compound	system	method	remark	result
F guest atoms at the symmetric (11$\bar{2}$3)[1$\bar{1}$00] tilt boundary of hcp Ru	Ru-site substitution, solute areal density 1.21 nm⁻²	PBEsol + Landauer transport	the same calculation in r2SCAN missed its lab check on pure metals' clean boundaries; may not be converged	additional specific resistance due to the solute 0.049 fΩ m²; specific resistance (resistance × area) 0.697 fΩ m²; mean electron reflection probability 54.7 %; Landauer conductance per unit area 0.7842 ×10¹⁵ S/m²
dissociation of adsorbed SiH$_{3}$Cl into adsorbed SiH$_{3}$ and Cl on the Br-covered, Si-terminated TaSi$_{2}$(10$\bar{1}$2) surface (7.9 Br nm⁻²)	cell cross-section 1.53 nm^2	rev-vdW-DF2	this method missed its lab check on clean surfaces' barriers; the layer has a lower arrangement that the search missed; the surface itself rearranges; the layer rearranges into a higher form than its reference, and a lower one may exist; may include a further rebuilding of the surface	transition-state level on the energy profile, with the gas-phase reactant as zero 1.53 eV
the gas-phase oxidative addition MoHCp(CO)2 + CH3CH2I → MoH(C2H5)CpI(CO)2	-	ωB97X-D3(BJ)	-	interatomic distance of the former C–I bond in the product 3.22 Å; Mayer bond order of the broken C-I bond in the product 0.00; length of the new molybdenum–carbon bond in the reaction product 2.26 Å; Mo-C Mayer BO (bond formed, product) 0.96; length of the new molybdenum–iodine bond in the reaction product 2.77 Å; Mo-I Mayer BO (bond formed, product) 0.98
the reaction AlH(CH3)2* → Al(CH3)2* + H* on Al-terminated θ-CuAl2(001) precovered with 1.1 iPr-amd per nm²	1.83 nm² cell, iPr-amd: N,N'-diisopropylacetamidinate	harmonic transition-state theory on optB88-vdW//rev-vdW-DF2	the same calculation in rev-vdW-DF2 missed its lab check on clean surfaces' barriers	log10 k$_{f}$(200 °C) in s⁻¹ 8.5; log10 k$_{f}$(300 °C) in s⁻¹ 9.3; log10 k$_{f}$(400 °C) in s⁻¹ 9.9; log10 of the site-normalized backward rate constant in s⁻¹ at unit coverages, 300 °C 12.4; log10(reaction probability per collision from the gas) at 300 °C, site blocking by the layer ignored 0.0
diamond cubic Si	Mo$_\text{Si}$ defect, charge state -1, 1 unpaired electron, free-carrier scattering neglected, defect concentration 1 × 10²⁰ cm⁻³	HSE06 (partly with r2SCAN force constants) + T-matrix and Boltzmann transport	the same calculation in r2SCAN missed its lab check on dopants that give free carriers; leaves out scattering by the defect's spin or reorientation; from a small supercell, whose images affect the defect strongly; the force constants are rough	lattice thermal conductivity at room temperature with defect scattering from the mass difference only 91.5 W m⁻¹ K⁻¹; κ$_{L}$ (300 K, defect IFC perturbation only) 108 W m⁻¹ K⁻¹
gas-phase dissociation Zr(OMe)4(PH3) → Zr(OMe)3(PH3) + OCH3	-	r2SCAN-D4//ωB97X-D3(BJ)	not checked against measurements	bond dissociation energy at 0 K 4.49 eV
gaseous Sn(SH)2	name: bis(sulfanyl)tin	G0W0@ωB97X-D3(BJ)//ωB97X-D3(BJ)	not checked against measurements	electron binding energy of occupied level 8, numbered downward from the highest with degenerate levels taken together 21.9 eV; electron binding energy of occupied level 9, numbered downward from the highest with degenerate levels taken together 22.5 eV
hydroxylated monoclinic HfO$_{2}$(001) surface bearing 7.6 bridging OH per nm²	reaction O-Zr(C5H5)(NMe2)2* + H2O → O-Zr(C5H5)(NMe2)(OH)* + HNMe2 (co-reactant's ligand exchange; following O-H* + ZrCp(NMe2)3 → O-Zr(C5H5)(NMe2)2* + HNMe2; the grafted Zr is bonded to two O and one OH of the surface), slab area 1.06 nm² per cell	RPBE//r2SCAN+rVV10	r2SCAN+rVV10 missed its lab check on barriers; a higher saddle may lie on the way; the barrier may be largely the molecule's release from another site	energy barrier relative to the adsorbed reactants 0.84 eV; ΔE$_{TS}$ (vs. separated reactants) 0.63 eV; reverse barrier from the adsorbed products 1.17 eV
α-cristobalite SiO$_{2}$(101) with a single-silanol density of 4.9 nm⁻²	reaction O-SiMe(NMe2)2* + H2O → O-SiMe(NMe2)(OH)* + HNMe2 (co-reactant's ligand exchange; following O-H* + SiMe(NMe2)3 → O-SiMe(NMe2)2* + HNMe2; the grafted Si is bonded to one O of the surface), slab area 1.63 nm² per cell	r2SCAN+rVV10	not checked against measurements	energy of adsorption of the unreacted species (exothermic taken as negative) -0.77 eV; overall reaction energy ΔE (isolated reactants → isolated products) -0.20 eV; net energy change from isolated reactants to isolated products at the most favorable site examined -0.63 eV
amorphous In-Ga oxide (In:Ga = 1:2)	Ga atom (bonded to 5 O; 3.05 Å from the defect) at an O vacancy holding two H (charge +2; as one H on metal and a hydroxyl; the missing O was bonded to 3 Ga; nearest metals Ga at 2.0 Å, Ga at 2.1 Å, Ga at 2.3 Å, Ga at 2.8 Å and Ga at 3.1 Å)	HSE06 on r2SCAN geometries	such values missed their lab check; a learned potential made the glass	nuclear quadrupole coupling constant C_Q of ⁷¹Ga -11.2 MHz
bare Pd(111)	Cl atom (bonded to 3 Pd of the surface) of the adsorbed product of the step MoCl5 → MoCl4* + Cl*, coverage 0.95 per nm²	r2SCAN ΔSCF on r2SCAN+rVV10 geometries	not checked against measurements; may be in another magnetic state; the product may have lower forms	ΔBE(Cl 2p3/2) vs. Cl bonded to H in HCl(g) (adsorbate-free surface work function Φ added) -4.18 eV; Cl 2p3/2 BE shift, initial-state part (adsorbate-free surface WF added, reference: Cl bonded to H in gas-phase HCl) 0.57 eV; Cl 2p3/2 BE shift due to final-state effects, referenced to Cl bound to H in HCl vapor (WF of the adsorbate-free surface added to the BE) -4.75 eV
monoclinic ZrO$_{2}$	nearest-neighbor Si$_\text{Zr}$–Ti$_\text{Zr}$ pair, charge 0, atom: Ti with 7 O at 1.87 to 2.38 Å and 1 Si at 2.87 Å, part of the defect	HSE06 ΔSCF on r2SCAN geometries	such values missed their lab check, which had only other elements	ΔE$_{B}$(Ti 2p) relative to Ti_Zr (q = 0) 0.04 eV